First-principles data

| formula | space group | theory | result | expt. |
|---|---|---|---|---|
| MgCdZn2Se4 | I-42m | r2SCAN+rVV10 | calculated density 4.90 g cm⁻³; ΔE vs. competing phases 22 meV atom⁻¹; cohesion energy 3.11 eV per atom | - |
| CdSiP2 | I-42d | r2SCAN+rVV10 | calculated density 4.00 g cm⁻³; ΔE vs. competing phases -121 meV atom⁻¹; cohesion energy 3.60 eV per atom | density = 4 g/cm³ (chalcopyrite) |
| Ag2BeGeSe4 | I-4 | DFT-r2SCAN | calculated density 5.53 g cm⁻³; ΔE vs. competing phases 8 meV atom⁻¹; cohesion energy 3.36 eV per atom | - |
| RbNi5As3 | Cmcm | DFT-r2SCAN | calculated density 7.25 g cm⁻³; ΔE vs. competing phases 49 meV atom⁻¹; cohesion energy 3.94 eV per atom; total DOS at the Fermi energy 0.59 per eV per atom | - |
| strontium bromide iodide | Pnma | r2SCAN+rVV10 | calculated density 4.41 g cm⁻³; ΔE vs. competing phases 65 meV atom⁻¹; cohesion energy 3.77 eV per atom | - |
| marcasite FeTe2 | Pnnm | DFT-r2SCAN | calculated density 8.13 g cm⁻³; ΔE vs. competing phases 22 meV atom⁻¹; cohesion energy 3.13 eV per atom | density = 8.067 g/cm³ (frohbergite, calculated from X-ray cell), cohesive energy = 3.02 eV per atom (atomization enthalpy at 298 K, from formation enthalpy) |
| MgAl2Se4 | R-3m | rev-vdW-DF2 | calculated density 3.85 g cm⁻³; ΔE vs. competing phases 26 meV atom⁻¹ | - |
| ScAuSi | P-6m2 | DFT-r2SCAN | calculated density 8.46 g cm⁻³; ΔE vs. competing phases -58 meV atom⁻¹; cohesion energy 4.84 eV per atom; total DOS at the Fermi energy 0.12 per eV per atom | - |
| lithium thioindate | P3m1 | DFT-r2SCAN | calculated density 3.76 g cm⁻³; ΔE vs. competing phases 54 meV atom⁻¹; cohesion energy 3.54 eV per atom | LiInS2 (Pna21): density = 3.44 g/cm³ (single crystal, annealed, rose-coloured) |
| CuZn2InSe4 | I-4 | DFT-r2SCAN | calculated density 5.49 g cm⁻³; cohesion energy 3.12 eV per atom | - |
| Cu3Mn3Te8 | R-3m | DFT-r2SCAN | calculated density 6.47 g cm⁻³; ΔE vs. competing phases 35 meV atom⁻¹; cohesion energy 3.10 eV per atom; total DOS at the Fermi energy 0.57 per eV per atom | - |
| WMnPt6 | P4/mmm | DFT-r2SCAN | calculated density 19.26 g cm⁻³; ΔE vs. competing phases 56 meV atom⁻¹; cohesion energy 6.01 eV per atom; total DOS at the Fermi energy 0.56 per eV per atom | - |
| BaIn2P2 | P21/m | r2SCAN+rVV10 | calculated density 5.24 g cm⁻³; ΔE vs. competing phases -15 meV atom⁻¹; cohesion energy 3.69 eV per atom | - |
| Y6ZnGe2S14 | P3 | DFT-r2SCAN | calculated density 4.07 g cm⁻³; ΔE vs. competing phases 11 meV atom⁻¹; cohesion energy 5.02 eV per atom | - |
| Zr5Hg3 | I4/mcm | DFT-r2SCAN | calculated density 9.97 g cm⁻³; ΔE vs. competing phases 24 meV atom⁻¹; cohesion energy 3.94 eV per atom; total DOS at the Fermi energy 0.58 per eV per atom | - |
| VCl3·6H2O | R-3c | r2SCAN+rVV10 | calculated density 1.84 g cm⁻³; ΔE vs. competing phases 6 meV atom⁻¹; cohesion energy 3.68 eV per atom | - |